Task: estimate the SevenNet-0 (machine-learned potential) result for orthorhombic BiFe2SbO8 (Immm) (+2.4% strain along [100], no Poisson relaxation).
Answer: energy relative to the unstrained cell 6.549 meV/atom and uniaxial stress, positive in tension 7.049 GPa

Q: What does GGA-PBEsol give for kesterite-type ZnCu2GeTe4 (-1.5% (001) biaxial strain, out-of-plane dimension fixed)?
A: The energy relative to the unstrained cell is 4.778 meV/atom and the mean in-plane stress, positive in tension is -1.994 GPa.

Q: What does vdW-DF3-opt1 give for rhombohedral ordered Ge0.25Si0.75 (R3m) (ε_biax = -0.8% in the (0001) plane)?
A: The energy relative to the unstrained cell is 1.723 meV/atom and the mean in-plane stress, positive in tension is -1.679 GPa.

Task: estimate the r2SCAN meta-GGA result for cubic trilithium nitride (Li3N) (Pm-3m) (uniaxially strained by -2% along [001]).
Answer: energy relative to the unstrained cell 3.023 meV/atom and uniaxial stress, positive in tension -2.860 GPa

Q: What does PET-OMat-S (machine-learned potential) give for w-boron nitride (+0.75% shear deformation between [11-20] and [1-100])?
A: The energy relative to the unstrained cell is 0.379 meV/atom and the shear stress is 2.782 GPa.

Q: What does GGA-PBEsol give for zinc-blende InSb (F-43m) (-2% uniaxial strain along [110])?
A: The energy relative to the unstrained cell is 2.357 meV/atom and the uniaxial stress, positive in tension is -1.137 GPa.

Task: estimate the GGA-PBEsol result for wurtzite boron monophosphide (P6_3mc) (-3.6% strain along [0001], no Poisson relaxation).
Answer: energy relative to the unstrained cell 23.27 meV/atom and uniaxial stress, positive in tension -18.56 GPa

Q: What does GGA-PBEsol give for rhombohedral ordered Sc0.6Al0.4N (R-3m) (ε_biax = +2% in the (0001) plane)?
A: The energy relative to the unstrained cell is 13.12 meV/atom and the mean in-plane stress, positive in tension is 10.14 GPa.

Q: What does r2SCAN meta-GGA give for scheelite-type hafnium(IV) silicate (I4_1/a) (ε_biax = +2.4% in the (110) plane)?
A: The energy relative to the unstrained cell is 15.36 meV/atom and the mean in-plane stress, positive in tension is 10.19 GPa.

Task: estimate the SCAN+rVV10 result for orthorhombic ordered BeTe0.75Se0.25 (Amm2) (ε_biax = +2% in the (010) plane).
Answer: energy relative to the unstrained cell 5.500 meV/atom and mean in-plane stress, positive in tension 1.960 GPa

Task: estimate the r2SCAN meta-GGA result for trigonal GaIn2AsSb2 (P3m1) (ε_biax = -0.75% in the (0001) plane).
Answer: energy relative to the unstrained cell 1.185 meV/atom and mean in-plane stress, positive in tension -0.831 GPa

Q: What does r2SCAN meta-GGA give for rhombohedral Al2Ga2P3Sb (R3m) (+2.25% shear deformation between [0001] and [1-100])?
A: The energy relative to the unstrained cell is 1.446 meV/atom and the shear stress is 0.924 GPa.

Q: What does r2SCAN meta-GGA give for hexagonal zinc tungsten nitride ZnWN2 (P6_3/mmc) (ε_biax = -1.5% in the (10-10) plane)?
A: The energy relative to the unstrained cell is 8.487 meV/atom and the mean in-plane stress, positive in tension is -9.340 GPa.

Q: What does r2SCAN meta-GGA give for CdHgZn2S4 (P-42m) (+1.8% shear strain between [110] and [001])?
A: The energy relative to the unstrained cell is 0.735 meV/atom and the shear stress is 0.583 GPa.

Q: What does MACE-MPA-0 (machine-learned potential) give for cubic titanium iron cobalt silicide TiFeCoSi (F-43m) (ε_biax = -0.75% in the (001) plane)?
A: The energy relative to the unstrained cell is 1.640 meV/atom and the mean in-plane stress, positive in tension is -3.069 GPa.

Q: What does vdW-DF2 give for Cd5S2Se3 (R3m) (-0.5% biaxial strain in the (0001) plane)?
A: The energy relative to the unstrained cell is 0.458 meV/atom and the mean in-plane stress, positive in tension is -0.354 GPa.

Task: estimate the TPSS result for rock-salt ZnO (Fm-3m) (-0.5% uniaxial strain along [001]).
Answer: energy relative to the unstrained cell 0.273 meV/atom and uniaxial stress, positive in tension -0.835 GPa

Q: What does HSE06 hybrid DFT give for TaAu (P4/nmm) (-2.4% uniaxial strain along [100]) (remark: doubtful)?
A: The energy relative to the unstrained cell is 7.239 meV/atom.

Task: estimate the GGA-PBEsol result for monoclinic sodium lithium gold fluoride NaLiAu2F8 (C2/m) (ε_biax = +3.6% in the (001) plane).
Answer: energy relative to the unstrained cell 6.654 meV/atom and mean in-plane stress, positive in tension 1.889 GPa

Q: What does PET-OMAD-S+D3(BJ) (machine-learned potential) give for monoclinic tungsten aluminum oxide WAlO4 (C2/m) (ε_biax = +2% in the (001) plane)?
A: The energy relative to the unstrained cell is 8.585 meV/atom and the mean in-plane stress, positive in tension is 7.110 GPa.

Q: What does PET-OMat-S (machine-learned potential) give for In3Al2P5 (I-4m2) (+2% biaxial strain in the (001) plane)?
A: The energy relative to the unstrained cell is 5.578 meV/atom and the mean in-plane stress, positive in tension is 1.815 GPa.

Task: estimate the r2SCAN meta-GGA result for B2PSb (R3m) (+0.5% uniaxial strain along [0001]).
Answer: energy relative to the unstrained cell 0.349 meV/atom and uniaxial stress, positive in tension 1.581 GPa

Q: What does mBEEF give for CsSbCl6 (R-3) (+1.2% biaxial strain in the (0001) plane)?
A: The energy relative to the unstrained cell is 0.265 meV/atom and the mean in-plane stress, positive in tension is 0.261 GPa.

Q: What does CHGNet 0.3.0 (machine-learned potential) give for orthorhombic AlIn3P3As (Amm2) (ε_biax = -1.2% in the (010) plane)?
A: The energy relative to the unstrained cell is 0.822 meV/atom and the mean in-plane stress, positive in tension is -0.432 GPa.

Q: What does GGA-PBEsol give for monoclinic Zn2Mg2S3Se (Pm) (uniaxially strained by -0.8% along [010])?
A: The energy relative to the unstrained cell is 0.291 meV/atom and the uniaxial stress, positive in tension is -0.540 GPa.

Q: What does DFT-LDA give for Sr2AlNbO6 (Fm-3m) (-0.5% biaxial strain in the (110) plane)?
A: The energy relative to the unstrained cell is 0.840 meV/atom and the mean in-plane stress, positive in tension is -2.052 GPa.

Task: estimate the PET-OMAD-S+D3(BJ) (machine-learned potential) result for wurtzite ZnS (P63mc) (-4.5% uniaxial strain along [1-100], other dimensions held).
Answer: energy relative to the unstrained cell 15.93 meV/atom and uniaxial stress, positive in tension -6.136 GPa

Task: estimate the r2SCAN meta-GGA result for tetragonal ordered Cs0.25K0.75H (I4/mmm) (ε_biax = +2.4% in the (001) plane).
Answer: energy relative to the unstrained cell 2.660 meV/atom and mean in-plane stress, positive in tension 0.655 GPa

Task: estimate the r2SCAN meta-GGA result for monoclinic lanthanum yttrium thallium sulfide LaYTl2S4 (P2/m) (+2.4% (001) biaxial strain, out-of-plane dimension fixed).
Answer: energy relative to the unstrained cell 10.88 meV/atom and mean in-plane stress, positive in tension 2.496 GPa

Q: What does GGA-PBEsol give for B3 beryllium monosulfide (ε_biax = -1% in the (111) plane)?
A: The energy relative to the unstrained cell is 2.339 meV/atom and the mean in-plane stress, positive in tension is -2.420 GPa.

Task: estimate the HSE06 hybrid DFT result for trigonal PbSi2CGe2 (P3m1) (ε_biax = +2% in the (11-20) plane).
Answer: energy relative to the unstrained cell 9.802 meV/atom and mean in-plane stress, positive in tension 3.754 GPa

Q: What does r2SCAN meta-GGA give for Th2NAsO (P3m1) (+1% biaxial strain in the (0001) plane)?
A: The energy relative to the unstrained cell is 2.920 meV/atom and the mean in-plane stress, positive in tension is 2.290 GPa.